* cubic BiCa$_3$P [#221]: r2SCAN+rVV10 net moment 0.00 μB/atom
* HfSe [P-6m2]: r2SCAN energy of formation -1.35 eV/atom
* monoclinic C$_2$Nb$_2$Ti [#15]: r2SCAN density 6.64 g/cm³, energy above competing phases 53 meV/atom, cohesive energy 7.26 eV/atom, states at Fermi level 0.66 per eV per atom
* Y2Ni2Ga7Ge [Amm2]: r2SCAN bulk modulus 98 GPa